1. BaSrTi₂O₆ (space group Amm2, orthorhombic): DFT (r2SCAN) CBM effective mass 0.70 mₑ
2. Al₃P₂As (space group Imm2, orthorhombic): r2SCAN+D3(BJ) (remark: doubtful) CBM effective mass 0.32 mₑ
3. Sr₂MnTeO₆ (space group I4/m, tetragonal): PW91+U (remark: not the ground state) CBM effective mass 0.44 mₑ
4. AlGe₂TaO₆ (space group Fm3̄m, cubic): DFT-PBE CBM effective mass 0.28 mₑ
5. Ta2S5 (space group Pmmn): DFT-PBE CBM effective mass 1.06 mₑ
6. CaPbHf₂O₆ (space group P4/mmm, tetragonal): DFT-PBEsol (remark: doubtful) CBM effective mass 0.46 mₑ
7. SnCdSe₂, freestanding sheet, uniaxially strained by +0.75% along a shortest lattice vector: DFT-PBE CBM effective mass 0.34 mₑ
8. BaPbZr₂O₆ (space group Amm2, orthorhombic): BLYP CBM effective mass 0.74 mₑ
9. CdSn₂ZnO₄ (space group Imm2, orthorhombic): r2SCAN+D3(BJ) CBM effective mass 2.47 mₑ
10. MgCd₃SSe₃ (space group R3m, rhombohedral): optB88-vdW CBM effective mass 0.10 mₑ
11. SnSi₃C₄ (space group P4̄3m, cubic), biaxially strained by -0.5% in the (111) plane: DFT-PBE CBM effective mass 0.57 mₑ
12. KMgYN₂ (space group P4̄m2, tetragonal), at 4 gigapascals: DFT-PBEsol CBM effective mass 0.33 mₑ
13. YScTa₂O₈ (space group P2, monoclinic), biaxially strained by +1.5% in the (001) plane: DFT-PBEsol (remark: doubtful) CBM effective mass 1.97 mₑ
14. W₄S₇Se (space group P3m1, trigonal), strained +5.4% in shear between [11̄00] and [0001]: GFN1-xTB (tight binding) (remark: doubtful: this method may have relaxed the cell to another structure than the given one) CBM effective mass 0.60 mₑ
15. Li₃SnC₂ (space group Imm2, orthorhombic): DFT-PBEsol (remark: doubtful: the gap is so narrow that the bands may be inverted) CBM effective mass 0.86 mₑ
16. γ-Ca₂SiO₄, biaxially strained by +1% in the (100) plane: DFT-PBEsol CBM effective mass 0.54 mₑ